DFT results

rev-vdW-DF2 run on TS for inward diffusion of N at Si-terminated TaSi2(10-12), most weakly bound N adatom at a coverage of 4.9 atoms/nm² (5 per cell), the rest remaining adsorbed, between its most stable surface site and its most stable subsurface site within 2.15 Å of the surface finished: frequency ν of the softer of the two N vibrations perpendicular to the diffusion path, host held fixed = 293 1/cm, ν⊥(N) (higher of two modes perpendicular to the path, fixed host) = 879 1/cm
rev-vdW-DF2 run on barrier-top configuration for N diffusion into tetragonal WSi2(112) (Si-terminated), the weakest-bound atom of a 4.8 N atoms/nm² adlayer (4 per cell), others kept on the surface, between its most stable site within 2.15 Å below the surface and that 2.15–4.3 Å deep finished: frequency ν of the softer of the two N vibrations perpendicular to the diffusion path, host held fixed = 569 1/cm, ν⊥(N) (higher of two modes perpendicular to the path, fixed host) = 646 1/cm